Calculated properties

[r2SCAN on HSE06 geometries] diamond cubic Si (Fd-3m), Al on Si's site next to Pt on Si's site, charge 0, spin 1/2, about C1 symmetry, nucleus: Pt with 3 Si at 2.34 to 2.35 Å and 1 Al at 2.44 Å, part of the defect, 2.35 Å from the atom with the most spin (remark: transition-metal guests' couplings missed their lab check; much of the isotropic part may be the PAW potential's error; the orbital term is left out, and may be large; in a test radical the isotropic part was over 25% off the all-electron value): isotropic hfcc for ¹⁹⁵Pt = -379 MHz